Simulation summary

Calculations on In$_2$GaAs$_3$ (I-4m2) with PET-OMat-S (machine-learned potential) yield a VRH shear modulus G of 27.54 GPa, an E$_{VRH}$ of 70.14 GPa, a single-crystal elastic constant C11 of 93.78 GPa, a single-crystal elastic constant C12 of 22.24 GPa, a single-crystal elastic constant C13 of 39.00 GPa and a single-crystal elastic constant C33 of 75.87 GPa.

Calculations on Li$_3$Cd (Fm-3m) (-1.5% strain applied along the [111] axis) with DFT-PBEsol yield an elastic strain energy of 0.591 meV per atom and a uniaxial stress σ (positive in tension) of -0.646 GPa.

With DFT-r2SCAN, we obtain for HfTiGeSi$_3$ (C2) (+1% strain applied along the [100] axis) a D(E) averaged from about 0.2 eV below to about 0.2 eV above E$_F$ of 0.319 states/eV per atom.

With MACE-MPA-0 (machine-learned potential), we obtain for LiAu$_2$N (P4/mmm) a mean atomic volume of 18.1 Å^3/atom.